Calculated properties

r2SCAN run on Mg3V2Al18(111) surface [#227], outermost layer 3 Al, subsurface 3 Al and 6 Al finished: vacuum work function = 4.5 eV
r2SCAN run on Ti7NbN8(100) surface [#225], outermost layer Ti4N4, subsurface Ti3NbN4 finished: vacuum work function = 2.9 eV
r2SCAN run on La3Au4Zn4 [Immm], (001) surface, ending in La over 2 Zn finished: vacuum work function = 2.8 eV
r2SCAN run on Pr5GeSi2(101) surface [#140], outermost layer Pr, subsurface Pr and Si finished: vacuum work function = 2.7 eV
r2SCAN run on La2Ni2Zn3Al(100) surface [#8], outermost layer a half layer of La, subsurface 2 Zn finished: vacuum work function = 3.0 eV
r2SCAN run on La2MgNi2(201) surface [#127], outermost layer Ni, subsurface La finished: vacuum work function = 3.0 eV
r2SCAN run on Mg3Mo2Al18(111) surface [#227], outermost layer 3 Al, subsurface 3 Al and 6 Al finished: vacuum work function = 4.4 eV
r2SCAN run on ScB2C2 [Pbam], (100) surface, ending in C over C, ScB and B finished: vacuum work function = 4.5 eV
r2SCAN run on Ni4Ir3(103) surface [#139], outermost layer a half layer of Ir, subsurface Ir and Ni finished: vacuum work function = 4.8 eV
r2SCAN run on Hg2Cd(110) surface [#139], outermost layer Hg2Cd, subsurface Hg2Cd finished: vacuum work function = 4.0 eV
r2SCAN+rVV10 run on Ba5Cd2Sb4O2(001) surface [#12], outermost layer Ba, subsurface O finished: vacuum work function = 1.9 eV
r2SCAN run on Ta5As4(100) surface [#87], outermost layer As, subsurface Ta finished: vacuum work function = 3.8 eV
r2SCAN run on SrCa15 [P4/mmm], (001) surface, ending in 2 Ca over 2 Ca, 2 Ca, 2 Ca, 2 Ca, 2 Ca and 2 Ca finished: vacuum work function = 2.8 eV
r2SCAN run on Zr4PSe5 [C2/m], (201) surface, ending in Se over Se, Zr and Zr finished: vacuum work function = 5.2 eV
r2SCAN run on Sr21In8Pb7(100) surface [#225], outermost layer a half layer of Sr, subsurface Sr5Pb5 finished: vacuum work function = 2.4 eV
r2SCAN run on Ta2CoAl3(10-11) surface [#166], outermost layer Ta, subsurface Al finished: vacuum work function = 4.2 eV